At the DFT-r2SCAN level, Si on the Ga site (Si_Ga) (5-fold site) in ScPdGa4 in P21/m, No. 11 (1 in 16) shows a lattice constant a of 4.111 Å, a lattice constant b of 6.617 Å, a lattice constant c of 7.753 Å, a mean distance from the doped site to its 5 nearest neighbours of 2.524 Å and a change in volume per atom of -0.555 %.
According to HSE12, RhPtCu2 (11-20) in R3m, No. 160 (4.0 Å film) has a theoretical band gap of 0.00 eV.
At the HISS level, PtPdZn4 (100) in C2/m, No. 12 (8.1 Å film) shows a work function of 3.81 eV.
At the DFT-r2SCAN level, θ-Al2Cu shows a density of states within about 0.2 eV of the Fermi level of 0.319 states/eV per atom.
According to TASK, neutral interstitial Au (Au_i) in Ba3Au4Al4 in I-42m, No. 121 (33-atom cell) has a density of states within about 0.4 eV of the Fermi level of 0.459 states/eV per atom.
At the DFT-HSE06 level, N substituting for O in Ba2LaRuO6 in R-3 (1 in 18) (remark: not the ground state) shows a theoretical widest gap near the Fermi level of 1.668 eV, a theoretical gap between filled and empty levels of 1.668 eV, a net spin moment of the cell of 6 μB and a largest spin moment on one atom of 2.203 μB.
According to DFT-PBEsol, Ti4Mo (101) in I4/m, No. 87 (8.7 Å film) has a density of states within about 0.2 eV of the Fermi level of 1.371 states/eV per atom.
According to SOGGA11, a neutral O vacancy defect (Vac_O) (next to 1 Sb) in Ba4NiSbO8 in Cmmm, No. 65 (28-atom cell, from the pure elements) (remark: doubtful: it includes the strain energy of another functional's geometry) has a formation energy of 2.77 eV.
At the DFT-PBEsol level, Cr on the Ti site (Cr_Ti) in tetragonal lead titanate in P4mm, No. 99 (1 in 8) shows a net spin moment of the cell of 2 μB and a largest spin moment on one atom of 1.560 μB.
According to DFT-r2SCAN, neutral Cu in an interstitial position (Cu_i) in LaZnF5 in C2/c, No. 15 (28-atom cell) has a net spin moment of the cell of 1 μB and a largest spin moment on one atom of 0.272 μB.
According to DFT-PBEsol, a neutral Bi vacancy defect (Vac_Bi) (site 2 of 3) in LaBi3Fe4O12 in Pm, No. 6 (40-atom cell) (remark: doubtful: the moment doesn't fit the electron count, so bands are partly filled on this k-mesh) has a density of states within about 0.4 eV of the Fermi level of 0.513 states/eV per atom, a spin polarisation near the Fermi level of -52.91 %, a net spin moment of the cell of 25.59 μB and a largest spin moment on one atom of 2.832 μB.
According to r2SCAN+D3(BJ), TaNb2Ge6 (001) in C222, No. 21 (6.7 Å film) has a work function of 4.31 eV.
According to optB88-vdW, neutral interstitial O (O_i) in KCr3O8 in P-1, No. 2 (36-atom cell) has a theoretical widest gap near the Fermi level of 0.708 eV and a theoretical gap between filled and empty levels of 0.708 eV.
According to DFT-PBEsol, neutral Cu in an interstitial position (Cu_i) in Ga5AlAs2Sb4 in Pmm2, No. 25 (24-atom cell, from the pure elements) (remark: doubtful) has a formation energy of 1.37 eV.
At the DFT-HSE06 level, a neutral Mg-on-Ga antisite (5-fold site) in Sr2MgAg4Ga3 in P-4m2 (30-atom cell, from the pure elements) (remark: doubtful: it includes the strain energy of another functional's geometry) shows a formation energy of 0.47 eV.
According to r2SCAN+SOC, a neutral Bi-on-Te antisite (site 2 of 2) in Ag5BiTe6 in C2/m (36-atom cell, from the pure elements) (remark: doubtful: it includes the strain energy of another functional's geometry) has a formation energy of 0.31 eV.